DFT results

a-HfO2 surface, F surface density 6.7 nm⁻², ligand transfer F* + SiCl2(CH3)2 → Cl* + SiFCl(CH3)2, which hands Cl to a top Hf atom (originally bonded to 5 F and 1 O), 1.19 nm² supercell
functional: r²SCAN+rVV10
remark: one patch of a glass that a learned potential made; the surface is metastable, as it has a lower form
chlorine-hafnium distance in the transition-state geometry, for the bond that forms: 2.61 angstrom
silicon-fluorine distance in the transition-state geometry, for the bond that forms: 1.90 angstrom
silicon-chlorine distance in the transition-state geometry, for the bond that breaks: 2.38 angstrom
fluorine-hafnium distance in the transition-state geometry, for the bond that breaks: 2.06 angstrom
lower bound on the magnitude of the transition-state imaginary frequency: 80 cm-1